First-principles data

Q: What does SevenNet-l3i5 (machine-learned potential) give for the (110) surface of AgBO2 (I-42d) (4.9 Å film)?
A: The specific surface energy is -0.04 J m-2.

Task: estimate the DFT-r2SCAN result for a (010) slab of RhCoCuAl₃ (#38) (6.2 Å thick).
Answer: specific surface energy 1.64 J m-2

Q: What does r2SCAN+D3(BJ)-ATM give for a (110) slab of trilithium niobate (Li₃NbO₄) (#31) (8.5 Å thick)?
A: The specific surface energy is 0.70 J m-2.

Q: What does DFT-HSE06 give for a (112̄0) slab of Ru₃Pt₂Ni (#156) (6.8 Å thick) (remark: doubtful: it includes the strain energy of another functional's geometry)?
A: The specific surface energy is 2.69 J m-2.

Task: estimate the DFT-PBEsol result for a (100) slab of YNiGe₂ (#63) (10.1 Å thick).
Answer: specific surface energy 1.42 J m-2

Q: What does DFT-PBEsol give for a (100) slab of Sr₂Ir₂Sn (#15) (9.9 Å thick)?
A: The specific surface energy is 1.35 J m-2.

Task: estimate the optB88-vdW result for a (010) slab of Ba₃Au₄Cu₂ (#12) (9.2 Å thick) (remark: doubtful: it includes the strain energy of another functional's geometry).
Answer: specific surface energy 1.01 J m-2

Q: What does DFT-HSE06 give for the (110) surface of Au4Si (I-42m) (12.0 Å film) (remark: doubtful: it includes the strain energy of another functional's geometry)?
A: The specific surface energy is 0.88 J m-2.

Task: estimate the DFT-PBEsol result for the (100) surface of CaBe2N2 (I4/mcm) (5.5 Å film).
Answer: specific surface energy 2.38 J m-2

Task: estimate the DFT-r2SCAN result for a (001) slab of Pt₄Sn (#74) (22.0 Å thick).
Answer: specific surface energy 1.76 J m-2

Task: estimate the vdW-DF3-opt2 result for a (001) slab of Pt₅Cu₆Zn (#71) (5.7 Å thick) (remark: doubtful: it includes the strain energy of another functional's geometry).
Answer: specific surface energy 2.05 J m-2

Task: estimate the HISS result for a (112̄0) slab of Nb₄B₂SnGe (#187) (8.2 Å thick) (remark: doubtful: it includes the strain energy of another functional's geometry).
Answer: specific surface energy 2.66 J m-2

Q: What does PET-MAD-S 1.6 (machine-learned potential) give for a (112̄0) slab of sodium bisulfide (NaHS) (#160) (19.9 Å thick)?
A: The specific surface energy is 0.29 J m-2.

Q: What does DFT-HSE06 give for a (100) slab of ScPd₅Ag₂ (#139) (8.0 Å thick) (remark: doubtful: it includes the strain energy of another functional's geometry)?
A: The specific surface energy is 1.37 J m-2.

Q: What does HSEsol give for a (101̄0) slab of TiNb₂Ru₃ (#164) (11.4 Å thick) (remark: doubtful: it includes the strain energy of another functional's geometry)?
A: The specific surface energy is 2.61 J m-2.

Task: estimate the PET-OMat-S (machine-learned potential) result for a (112̄0) slab of SnSi₃CGe₃ (#160) (7.6 Å thick).
Answer: specific surface energy 1.07 J m-2

Q: What does DFT-r2SCAN give for a (101) slab of Y₂SiS (#141) (10.1 Å thick)?
A: The specific surface energy is 1.32 J m-2.

Task: estimate the r2SCAN+SOC result for a (110) slab of YTi₂Rh₃ (#123) (8.7 Å thick) (remark: doubtful: it includes the strain energy of another functional's geometry).
Answer: specific surface energy 1.61 J m-2

Q: What does SCAN give for the (11-20) surface of LiCl (P63/mmc) (10.6 Å film) (remark: doubtful: it includes the strain energy of another functional's geometry)?
A: The specific surface energy is 0.34 J m-2.

Q: What does DFT (LDA) give for a (110) slab of YRhPdZn (#216) (11.4 Å thick) (remark: doubtful: it includes the strain energy of another functional's geometry)?
A: The specific surface energy is 1.60 J m-2.

Task: estimate the DFT-r2SCAN result for a (110) slab of Sc₂IrPt (#123) (4.5 Å thick).
Answer: specific surface energy 1.52 J m-2

Q: What does HISS give for a (100) slab of SrAg₂GaS₄ (#121) (10.1 Å thick) (remark: doubtful: it includes the strain energy of another functional's geometry)?
A: The specific surface energy is 0.43 J m-2.

Q: What does DFT-HSE06 give for a (101̄0) slab of LaAu₂AgAl₂ (#164) (11.5 Å thick) (remark: doubtful: it includes the strain energy of another functional's geometry)?
A: The specific surface energy is 1.36 J m-2.

Q: What does DFT-r2SCAN give for a (101) slab of tetragonal silver tantalate (4.8 Å thick)?
A: The specific surface energy is 0.72 J m-2.